{"formula": "non-crystalline Zr2Al2O7", "case": "reaction Zr-O + NH3 → Zr-NH2 + H-O of one molecule with one Zr-O bond, at one 2.03 Å bond picked for a low transition state and for a low product, with the attacked Zr bonded to 7 O, and the leaving O to 1 Al and 2 Zr at angles of 104° and 129° to the bond, at the transition state", "xc": "r2SCAN+rVV10", "remark": "a learned potential made the glass; other bonds change too; the attacked bond doesn't fully break", "imaginary-mode wavenumber with the rest of the host held rigid [cm^-1]": 566, "distance of the departing oxygen atom from the attacked zirconium atom [Å]": 2.21, "Zr(attacked)–N(molecule) distance [Å]": 2.77, "interatomic distance between the reacting molecule's N and the migrating H [Å]": 1.56, "distance of the transferred hydrogen atom from the leaving oxygen atom [Å]": 1.04}
{"formula": "amorphous GeSe", "case": "reaction Ge-Se + HF → Ge-F + H-Se of one molecule with one Ge-Se bond, at one 2.4 Å bond picked as typical, with the attacked Ge bonded to 4 Se, and the leaving Se to 2 Ge at an angle of 98° to the bond, at the transition state", "xc": "r2SCAN+rVV10", "remark": "a learned potential made the glass; the highest of 2 saddles", "imaginary-mode wavenumber with the rest of the host held rigid [cm^-1]": 594, "distance of the departing selenium atom from the attacked germanium atom [Å]": 2.58, "Ge(attacked)–F(molecule) distance [Å]": 2.13, "interatomic distance between the reacting molecule's F and the migrating H [Å]": 1.45, "distance of the transferred hydrogen atom from the leaving selenium atom [Å]": 1.56}